We ran r2SCAN+rVV10 on a free-standing (112) film of 8 cation layers cut from tetragonal (P42/nmc) Hf0.5Zr0.5O2 (indexed on a 3.6 × 3.6 × 5.2 Å cell, Hf and Zr in alternate planes, with 1 × (O replaced by 2 Cl) on each face per 37 Å² cell) (remark: not checked against measurements; it may have no barrier to the lower form; only metastable) and found that its average bond distance in metal layer 7 counting from the face with the higher vacuum energy is 2.116 Å and its average bond distance in metal layer 8 counting from the face with the higher vacuum energy is 2.170 Å.